Computed values

## LuSBr (Pmmn), As substituting for S, 1 in 8
r2SCAN+D3(BJ) results
energy of substitution: 3.59 eV

## Ir1 Li2 Si3 (P63/mmc), neutral Si antisite on the Li site, 36-atom supercell
MS-PBEl results
density of states N(E) averaged over approximately EF ± 0.4 eV: 0.190 states/eV per atom

## Cu1 Ge4 Ni3 Y2 (P-4m2), neutral Ge vacancy (site 1 of 3), 30-atom simulation cell, with respect to the elemental phases
SOGGA11 results
remark: doubtful: it includes the strain energy of another functional's geometry
ΔEf: 1.09 eV

## In1 Pt1 Rh2 (I4/mmm), (1 0 0) surface, 4.0 Å thin film
r²SCAN results
surface energy γ: 1.72 J m-2

## 2H-TaS2, substitutional Zr impurity at the Ta site, site fraction 1/8
HSE06+D3(BJ) results
energy of substitution: -0.87 eV

## Pt4 S3 Se5 (Cm), two-dimensional (2D) nanosheet, layer number N = 1
mTASK results
remark: doubtful
ionization potential: 5.71 eV

## Cd1 Te8 Zn7 (P3m1), substitutional Al impurity at the Zn site (site 5 of 7), site fraction 1/21
PBEsol results
energy of substitution: 1.17 eV

## BaPdAgZn, (11-20) film, about 9 Å thick
mBEEF results
density of states N(E) averaged over approximately EF ± 0.2 eV: 0.347 states/eV per atom

## Al1 Fr1 Po2 (C2/c)
PBEsol results
calculated bandgap: 1.36 eV

## Al1 N2 Sc1 (P4mm), substitutional Zr impurity at the Sc site (site 1 of 3), site fraction 1/12
PBEsol results
remark: doubtful
calculated width of the largest electronic gap close to EF: 0.243 eV

## Bi2 Ge1 Sn1 Te5 (R3m), substitutional Cl impurity at the Te site (next to 6 Bi), site fraction 1/20
r2SCAN+rVV10 results
lattice constant a: 4.301 angstrom
lattice parameter c: 55.20 angstrom
average of the 6 shortest interatomic distances from the doping site: 3.228 angstrom
ΔV_atom/V_atom: -0.753 %

## Cd1 F6 Rh1 (R-3), neutral O interstitial defect, 32-atom simulation cell, with respect to the elemental phases
PBEsol results
ΔEf: 1.54 eV

## Al1 Co4 Mn3 (I4/mmm)
PBEsol results
lattice constant a: 3.965 angstrom
lattice parameter c: 11.30 angstrom

## Hf1 Mo1 Si4 (P4/mmm), (1 0 1) surface, 12.0 Å thin film
mBEEF results
density of states N(E) averaged over approximately EF ± 0.2 eV: 0.438 states/eV per atom

## Cu2HgSiSe4 (Pmn21), Te substituting for Hg, 1 in 4
r²SCAN results
lattice constant a: 8.067 angstrom
cell parameter along the b axis: 6.782 angstrom
lattice parameter c: 6.686 angstrom
average of the 4 shortest interatomic distances from the doping site: 2.731 angstrom
ΔV_atom/V_atom: 1.496 %

## SrRhCoSi2 (I-4m2), (100) surface, 6.0 Å film
r²SCAN results
avg. NN distance rNN: 2.442 angstrom
distance between the top and bottom atomic planes of the slab: 4.653 angstrom
min. internuclear distance: 2.193 angstrom